First-principles data

Crystal  Space group  Theory  Result
CaCo5Ge3  Cmcm  r2SCAN  calculated band gap 0.00 eV
magnesium rhodium gallium silicide Mg₂Rh₄GaSi  P4/mmm  r2SCAN  colour CIELAB (L*) 76; colour CIELAB (a*) 0.00; colour CIELAB (b*) 1; colour CIELAB (C*) 1